When a neutral copper monovacancy in Cu$_{2}$(PO$_{4}$)F (#15) (site 8f at 0.06 0.24 0.0, Cu-rich) is calculated with DFT (r2SCAN), the defect formation energy is 3.53 eV.
We ran DFT (r2SCAN) on a neutral carbon monovacancy in aluminum tetraoxycarbide (#36) (C-rich) and found that its defect formation energy is 4.61 eV.
When a neutral Si vacancy in β-Y2Si2O7 (C2/m) (Si-rich) is calculated with DFT (r2SCAN), the defect formation energy is 14.53 eV.
When a neutral tin monovacancy in gamma-Cu$_{3}$Sn (#225) (Sn-rich) is calculated with DFT (r2SCAN) (remark: Another defect let the crystal relax to a form that is 14 meV per atom lower, so the crystal is unstable at 0 K, and these numbers are for the undistorted form), the defect formation energy is -0.73 eV.
We ran r²SCAN+rVV10 on a neutral strontium monovacancy in rock-salt strontium telluride (Sr-rich) and found that its defect formation energy is 6.61 eV.
When a neutral selenium monovacancy in pyrite-type copper diselenide (Se-rich) is calculated with DFT (r2SCAN), the defect formation energy is 0.78 eV.
We ran DFT (r2SCAN) on a neutral yttrium monovacancy in YMgIn intermetallic (#189) (Y-rich) and found that its defect formation energy is 2.92 eV.
We ran r²SCAN+rVV10 on a neutral phosphorus monovacancy in Mg$_{2}$P$_{2}$Se$_{6}$ (#148) (P-rich) (remark: ends as Se on P's site beside a vacancy of Se) and found that its defect formation energy is 2.79 eV.
When a neutral In vacancy in ZrIn3 (I4/mmm) (site 4c at 0 0.5 0, In-rich) is calculated with DFT (r2SCAN), the defect formation energy is 0.78 eV.
We ran DFT (r2SCAN) on a neutral Sb vacancy in SbO(AsO4) (P212121) (Sb-rich) and found that its defect formation energy is 10.90 eV.
We ran r²SCAN+U on a neutral oxygen monovacancy in ferric titanate (#15) (site 8f at 0.08 0.33 0.45, O-rich) and found that its defect formation energy is 3.87 eV.
We ran DFT (r2SCAN) on a neutral aluminum monovacancy in Al$_{8}$SiO$_{14}$ (#26) (site 2a at 0 0.06 0.13, Al-rich) and found that its defect formation energy is 10.89 eV.
When a neutral ruthenium monovacancy in Y$_{5}$Ru$_{2}$ intermetallic (#15) (Ru-rich) is calculated with DFT (r2SCAN), the defect formation energy is 1.49 eV.
When a neutral lead monovacancy in lead(II,IV) oxide (#135) (site 8h at 0.15 0.16 0, Pb-rich) is calculated with DFT (r2SCAN), the defect formation energy is 5.30 eV.
When a neutral tellurium monovacancy in YCrTeO$_{6}$ (#163) (Te-rich) is calculated with r²SCAN+U, the defect formation energy is 7.12 eV.
When a neutral hafnium monovacancy in hafnium silicide (Hf$_{3}$Si$_{2}$) (#127) (site 2a at 0 0 0, Hf-rich) is calculated with DFT (r2SCAN), the defect formation energy is 3.49 eV.
When a neutral Fe vacancy in LaFeSi2 (Cmcm) (Fe-rich) is calculated with DFT (r2SCAN), the defect formation energy is 1.17 eV.
When a neutral tantalum monovacancy in tantalum telluride (Ta$_{2}$Te$_{3}$) (#12) (site 4i at 0.27 0 0.61, Ta-rich) is calculated with r²SCAN+rVV10, the defect formation energy is 2.18 eV.
We ran DFT (r2SCAN) on a neutral palladium monovacancy in YPdIn intermetallic (#189) (site 1a at 0 0 0, Pd-rich) and found that its defect formation energy is 1.55 eV.
We ran DFT (r2SCAN) on a neutral vanadium monovacancy in titanium vanadium oxide (TiV$_{2}$O$_{7}$) (#205) (V-rich) and found that its defect formation energy is 11.35 eV.
When a neutral As vacancy in YAsSe (Pnma) (As-rich) is calculated with DFT (r2SCAN), the defect formation energy is 1.30 eV.
We ran DFT (r2SCAN) on a neutral aluminum monovacancy in Fe$_{2}$Al$_{9}$ intermetallic (#14) (site 2a at 0 0 0, Al-rich) and found that its defect formation energy is 1.58 eV.
We ran DFT (r2SCAN) on a neutral tin monovacancy in pyrochlore gadolinium stannate (Sn-rich) and found that its defect formation energy is 11.09 eV.
We ran DFT (r2SCAN) on a neutral bismuth monovacancy in bismuth tantalum oxide (BiTa$_{3}$O$_{9}$) (#11) (Bi-rich) and found that its defect formation energy is 6.77 eV.
We ran DFT (r2SCAN) on a neutral calcium monovacancy in Ca$_{7}$Ge$_{2}$NbN$_{9}$ (#11) (site 2e at 0.09 0.25 0.2, Ca-rich) and found that its defect formation energy is 6.06 eV.
When a neutral germanium monovacancy in barium gallium germanide (BaGaGe) (#194) (Ge-rich) is calculated with DFT (r2SCAN) (remark: Another defect let the crystal relax to a form that is 3 meV per atom lower, so the crystal may be unstable, though in a metal so small a gain may come from the sampling of k-points), the defect formation energy is 1.84 eV.
When a neutral nickel monovacancy in double perovskite Sr$_{2}$NiTeO$_{6}$ (#12) (Ni-rich) is calculated with r²SCAN+U, the defect formation energy is 5.19 eV.
We ran r²SCAN+rVV10 on a neutral Ge vacancy in hexagonal GeSb4Te7 (P-3m1) (Ge-rich) and found that its defect formation energy is -0.27 eV.
We ran DFT (r2SCAN) on a neutral carbon monovacancy in manganese zinc carbide (Mn$_{3}$ZnC) (#221) (C-rich) and found that its defect formation energy is 1.02 eV.
When a neutral phosphorus monovacancy in platinum indium phosphide (Pt$_{5}$InP) (#123) (P-rich) is calculated with DFT (r2SCAN), the defect formation energy is 3.08 eV.
When a neutral Se vacancy in 2H-MoSe2 (P63/mmc) (Se-rich) is calculated with r²SCAN+rVV10, the defect formation energy is 2.99 eV.
We ran DFT (r2SCAN) on a neutral oxygen monovacancy in ordered Sn$_{0.875}$Ge$_{0.125}$O$_{2}$ (#71) (site 4f at 0.21 0.5 0, O-rich) and found that its defect formation energy is 4.04 eV.